{"formula": "amorphous Al2O3 between TaN(001) electrodes", "case": "Ta atom (bonded to 5 N at 2.15 to 2.30 Å and 1 Al at 2.71 Å; in the electrode's outer plane) in a stack", "xc": "PBEsol ΔSCF on r2SCAN geometries", "remark": "atoms' shifts narrowly missed their lab check; one small model of the interface; the stack has a lower, rebuilt form", "offset of the solid's Fermi-referenced Ta 4f binding energy from the vacuum-referenced Ta 4f ionization energy of gaseous TaF₅ [eV]": -11.58, "Ta 4f core-level shift relative to the mean binding energy inside the electrode [eV]": -0.24, "initial-state contribution to the Ta 4f core-level shift relative to the mean line inside the electrode [eV]": -0.29, "core-hole screening contribution to the Ta 4f binding energy shift from the average line position inside the electrode [eV]": 0.05}